Simulation summary

* 4H-carborundum (P6_3mc, no. 186), missing Si atom next to interstitial O, on the hexagonal site of Si, net spin 0 μB at charge 0 and 1 μB at charge -1: DD-r²SCAN (remark: the same atoms are lower as another defect; the spin is unsure; may be a broken-symmetry spin state; such values missed their lab check) PL FWHM (0 K, electron capture, initial charge 0) 0.28 eV, emission FWHM at 0 K for hole capture in charge state -1 0.41 eV
* Si(100)-(2×1):F with F–Si–Si–F dimers, C atom (bonded to 3 H and N; C-N 1.44 Å; one of 6 alike) of intact adsorbed Zr(NMe2)4, coverage 0.85 per nm²: r²SCAN ΔSCF on r²SCAN+rVV10 geometries (remark: its lab check passed, but had no case like this; at best metastable, as a reacted form is lower) C 1s binding energy (referenced to the vacuum level of the adsorbate-free surface, calibrated to one measured line) 291.53 eV
* In2O3 in the amorphous state, O atom (bonded to 4 In; 3.87 Å from the defect) at interstitial H (charge -1; as a hydroxyl; nearest metals In at 2.5 Å, In at 2.6 Å, In at 2.7 Å, In at 2.8 Å and In at 2.9 Å): DFT-r2SCAN (remark: such values missed their lab check; a learned potential made the glass; it may ionize in a larger cell; metals trap two of the electrons, and in HSE06 such forms are almost never as stable as charge +1; includes a lasting rearrangement of the glass) C_Q (e²qQ/h) of ¹⁷O 1.97 MHz, EFG asymmetry parameter η 0.38
* MoO2Br2 on Si-terminated tetragonal MoSi2(112) with 4.0 N(CH3)2 nm⁻² preadsorbed, 1.24 nm² cell: rev-vdW-DF2 (remark: this method missed its lab check on clean surfaces; the surface itself rearranges) chemisorption or physisorption energy (negative if bound) -2.56 eV
* initially bare α-MoO3(010), after replacing 0.8 O per nm² by S, reaction O(surface) + H2S(g) → S(surface) + H2O(g), 1.29 nm² cell: HSE06//r²SCAN+rVV10 (remark: not checked against measurements; the slab may be too thin) mean reaction energy between zero coverage and this coverage -0.06 eV
* Si3N4 on the polar planes of Al0.25Ga0.75N, N atom (bonded to 3 Si at 1.73 to 1.88 Å; 3.5 Å from the defect's centre; 3.7 Å into the amorphous Si3N4 from the interface at the metal face (0001) of Al0.25Ga0.75N) at an N vacancy (charge -1; 5.3 Å into the amorphous Si3N4 from the interface at the N face (000-1) of Al0.25Ga0.75N) in a stack: PBEsol ΔSCF on HSE06 geometries (remark: atoms' shifts narrowly missed their lab check; one small model of the interface) N 1s core-level shift relative to the same atom in the defect-free structure -0.34 eV, initial-state N 1s binding energy shift relative to the same atom in the defect-free structure -0.30 eV, contribution of final-state screening to the nitrogen 1s XPS shift compared with the same atom without the defect -0.04 eV
* Ti(C6H6)2(NH3)* dissociation into Ti(C6H6)2* and NH3* on the N/Ti-terminated TiN(100) surface: RPBE//rev-vdW-DF2 (remark: the top lies below the separated reactants or products) Ea from the adsorbed reactant -0.04 eV
* hydroxylated α-Al2O3(1-102), with 4.1 terminal OH and 4.1 bridging OH per nm², after adsorbing 4.9 HF per nm², removal of one surface atom as AlF3(g), 1.22 nm² cell: RPBE//r²SCAN+rVV10 (remark: not checked against measurements; an upper bound; the starting surface has a lower form) ΔE_rem (minimum over sites found, any ligands supplied by the surface) 3.39 eV
* RuCl2(CO)3* → RuCl2(CO)2* + CO* on NH-precovered Ru(0001) (7.9 NH/nm²), 1.02 nm² cell: RPBE//rev-vdW-DF2 (remark: the barrier may be too high, as the path starts above the reactants' lowest state; the layer rearranges into a higher form than its reference, and a lower one may exist) ETS − E(gas-phase reactant) 0.02 eV, difference in gas-referenced transition-state energy between the covered and clean surfaces (covered − clean) 2.52 eV
* perovskite SrTiO3 with 4 Y for Sr and 4 Al for Ti in 8 formula units, one quasi-random cell, stress-free, space group P1, pseudocubic axes a ≤ b ≤ c: DFT (LDA) (remark: the same calculation in r2SCAN+rVV10 missed its lab check; the cell is polar, so this may be a frozen ferroelectric's response; omits the quantum motion that keeps real SrTiO3 non-polar) proportion of the ionic dielectric response along b arising from the soft phonon 0.07
* a regular Si-O bond near the interface of SiO2 on the polar faces of GaN, 1.3 Å into the amorphous SiO2 from interface 1, the Ga face, (0001), of GaN against SiO2, total charge 0, reaction: among the atoms of Si-O + HCl, a step that breaks O-H and forms O-H: RPBE (remark: one path at one site in one model; not checked against measurements) EIS − E(site⁰) − E(HCl, gas) -0.40 eV, relative energy of the final state (zero: separated neutral site and HCl gas molecule) -0.57 eV
* Co(0001) (clean surface), ordered monolayer of the phosphonic acid C18H39O3P (R-PO(OH)2 → RPO3* + H2, R = octadecyl), 3.81 molecules per nm², 1 per cell: rev-vdW-DF2 (remark: not checked against measurements) grafting energy per molecule from the vapour onto the ungrafted surface (favourable when negative) -2.32 eV, ΔE_rxn per unit area (vs uncoated surface + gas, negative if exothermic) -8.8 eV/nm², surface work function prior to functionalisation 5.23 eV